First-principles data

crystal, space group, system, functional, remark, result
SrNbVO6, C2/c, -, r²SCAN, -, density 4.25 g/cc; formation energy with respect to competing phases 9 meV per atom; cohesive energy per atom 6.30 eV atom⁻¹
orthorhombic Y₂Sc₂ZrP₃, Ama2, -, r²SCAN+rVV10, the magnetic order is undecided, maximum magnetic moment on an individual atom 0.29 μB; magnetic polarization J 0.04 T; magnitude of the spin polarisation of the Fermi-level density of states 0.00 %; ferromagnetic stabilization energy relative to the lowest competing magnetic order 1 meV per magnetic atom
tetragonal Ni₂Hf₃Si₂O₄, I4/mmm, -, r²SCAN, -, magnetization M 0.00 μB per atom
orthorhombic MgIn₂SiN₄, Pna2₁, -, r²SCAN, -, volume per atom 12.9 Å³/atom
tetragonal arsenic pentachloride, P4/nmm, (301) face, r²SCAN+rVV10, -, surface formation energy 0.11 J/m^2
triclinic GaZr₂MoN₅, P1, -, r²SCAN, -, density 6.27 g/cc; formation energy with respect to competing phases 35 meV per atom; cohesive energy per atom 6.06 eV atom⁻¹; DOS at the Fermi level 0.03 per eV per atom
cubic Ti₇Ga, Fm3̄m, -, r²SCAN, -, theoretical energy gap 0.00 eV
cubic Laves phase YCo2, Fd-3m, (331) surface, r²SCAN, -, surface formation energy 1.52 J/m^2